Calculated properties

GGA-PBEsol gives the (100) facet of ordered GeS₀.₅Te₀.₅ in P2₁/m, monoclinic (film 11.5 angstroms in thickness) an ionization potential of 4.37 eV.